First-principles data

When the reaction BuNH2 → C4H10N* + H* (by C-H scission; BuNH2 = butylamine) on clean Ru(0001) surface (10 Pa gas pressure, 1.01 nm² cell) is calculated with transition-state theory on r²SCAN+rVV10 (remark: this method missed its lab check on sticking probabilities; assumes that the H is carried off), the lg(r_net / s⁻¹) per site, competing pathways excluded, T = 150 °C is 4.5, the lg(r_net / s⁻¹) per site, competing pathways excluded, T = 250 °C is 4.4, the lg(r_net / s⁻¹) per site, competing pathways excluded, T = 350 °C is 4.4 and the lg(r_net / s⁻¹) per site, competing pathways excluded, T = 450 °C is 4.4.

When TiO2 (rutile phase, 8-f.u. supercell, 1 Ti replaced with Si) ((110)-oriented film, pseudomorphic on RuO2, P1 symmetry, axes of the ideal rutile cell with a ≤ b) is calculated with PBEsol on r²SCAN+rVV10 geometries (remark: not checked against measurements; for one orientation of the dopants), the average a-axis dynamical effective charge of oxygen is -2.94 e, the average Born dynamical charge of O along b is -2.95 e and the site-averaged BEC of O along c is -3.30 e.

When an H atom (neighbours Zn at 1.55 Å (which has 2 O); nearest O at 2.78 and 2.85 Å) at interstitial H (charge -1; as H on metal; nearest metals Zn at 1.6 Å, In at 2.5 Å, Zn at 2.7 Å, Zn at 3.0 Å and In at 3.1 Å) in low-density non-crystalline InGaZnO4 (mass density 4.75 g/cm³) is calculated with DFT (r2SCAN) (remark: such values missed their lab check, which had only other elements; a learned potential made the glass; usually not the lowest form at this charge; includes a lasting rearrangement of the glass), the electric quadrupole coupling constant C_Q of the ²H nucleus is 0.073 MHz and the EFG asymmetry parameter η is 0.08.

We ran transition-state theory on rev-vdW-DF2//r²SCAN+rVV10 on the reaction [C4H9S]* + Hf(OiPr)4 → OiPr* + [C4H9S]Hf(OiPr)3* (Hf(OiPr)4 = tetraisopropoxohafnium) at a full inhibitor layer of butanethiol (bound by BuSH → C4H9S* + ½ H2; 6.1 per nm²) on clean Cu(111) surface (10 Pa gas pressure, 1.48 nm² cell) (remark: not checked against measurements; a higher saddle may lie on the way; a surface atom is drawn up, over an unknown barrier; an inhibitor lifts off the surface, over an unknown barrier; an unconfirmed saddle; with estimated vibrations) and found that its log10 of the rate constant from the adsorbed state in s⁻¹ at 250 °C is -13.7.